First-principles data

Q: What does WC give for MgHgGa2Al2S6Se2 (P1) (remark: doubtful: it includes the strain energy of another functional's geometry)?
A: The energy of mixing from HgGaAlS3Se and MgGaAlS3Se in the P1 structure is -0.577 meV/atom.